First-principles data

| Crystal | Symmetry | Functional | Bulk modulus [GPa] | experiment |
|---|---|---|---|---|
| AgInTe2 (silver indium telluride) | P21 | SevenNet-l3i5 (machine-learned potential) | 34 | AgInTe2 (chalcopyrite, I-42d): bulk modulus = 29.6 GPa |